Calculated properties

According to rSCAN, tantalum iron phosphide (TaFe2P2) in P-3m1, #164 has a near-Fermi-level density of states (DOS, window half-width ≈ 0.2 eV) of 0.895 states/eV per atom.

At the PBEsol level, Ni2AuSn4 in R-3m (+3.6% biaxial strain in the (11-20) plane, other dimensions held) shows a near-Fermi-level density of states (DOS, window half-width ≈ 0.2 eV) of 0.416 states/eV per atom, a strain-induced change in total energy of 32.52 meV/atom and an average of the two in-plane principal stresses (tension taken as positive) of 6.768 GPa.

At the r²SCAN+SOC level, Ta2Si in I4/mcm (-1.6% uniaxial strain along [100]) shows a near-Fermi-level density of states (DOS, window half-width ≈ 0.2 eV) of 0.400 states/eV per atom.

According to PBEsol, magnesium cadmium mercury telluride (MgCd2Hg2Te5) in C2/m, #12 (under an applied pressure of 4 GPa) has a near-Fermi-level density of states (DOS, window half-width ≈ 0.2 eV) of 0.408 states/eV per atom.